Computed values

Calculations on MgZn2O3 (P3m1) with GGA-PBEsol yield a VRH shear modulus G of 42.16 GPa, a VRH Young's modulus of 114.7 GPa, an elastic constant C11 of 216.3 GPa, an elastic constant C12 of 108.8 GPa and an elastic constant C13 of 89.82 GPa.
Calculations on Li6SbO5I (F-43m) with GGA-PBEsol yield a me* of 0.47 m0.
Calculations on Ge3S2Se3Te (P3m1) with rVV10 yield an atomic volume of 23.5 A^3/atom.
With PET-OMat-S+D3(BJ) (machine-learned potential), we obtain for B6Sb5P (P31m) a VRH shear modulus G of 91.56 GPa, a VRH Young's modulus of 215.9 GPa, a frequency of the highest optical mode at Γ in the computed cell of 708.4 cm^-1, an energy relative to the composition-weighted average of BP and BSb in their P63mc forms of 30.10 meV/atom, a polycrystalline Poisson's ratio ν (Hill average) of 0.179 and a Vickers hardness predicted by an empirical model of 13.82 GPa.
With PET-OMat-S (machine-learned potential), we obtain for AgCuSn (Amm2) an E_f of 0.15 eV atom⁻¹.
With TM, we obtain for CdGaAlSSe3 (P1) (+2% biaxial strain in the (001) plane) (remark: doubtful: the cell isn't fully relaxed) an atomic volume of 24.8 A^3/atom.
With HSE06+D3, we obtain for hydrogen (I4/mmm) (P = 2 GPa) (remark: doubtful: two programs disagree under rVV10) an a-axis lattice constant of 2.816 Å, a c-axis lattice parameter of 3.800 Å, a mean nearest-neighbour (NN) spacing of 0.742 Å, a distance from hydrogen to the closest atom in its first coordination shell of 0.742 Å, a distance from H to its farthest first-shell neighbor of 0.742 Å and a volume change of -28.60 %.
With HSE, we obtain for RuAl2 (I4/mmm) (uniaxial strain ∥ [110]: -2.25%) an atomic volume of 13.5 A^3/atom.